According to HSE06, K$_{2}$CuAgHf$_{2}$S$_{6}$ [Amm2, no. 38] (remark: doubtful: the cell and its end members may not have kept one structure) has a ΔH$_{mix}$ relative to KCuHfS$_{3}$ (Cmcm) and KAgHfS$_{3}$ (Cmcm) of 2.649 meV/atom.